Simulation summary

Formula, System, Functional, Remark, Stable charge with the Fermi level at the VBM of amorphous HfO2 [e], Stable charge with the Fermi level at the CBM of amorphous HfO2 [e]
O vacancy with added H near the amorphous HfO2/amorphous SiO2 interface, "within non-crystalline SiO2, 0.8 Å from interface no. 1", TASK, one site in one model; shallow levels aren't counted; the passivant doesn't stay bonded at the defect; includes a wider rearrangement of the stack, 3, -1
interstitial O atom in the vicinity of the a-HfO2/a-Al2O3 interface, "interface 1, 1.9 Å inside the a-Al2O3, the +2 charge state binding to 1 Al and 2 Hf, the -2 state to 2 Al and 1 Hf", HISS, one site in one model; shallow levels aren't counted; the defect moves or rebonds away from this site; its depth differs with its charge, 2, -2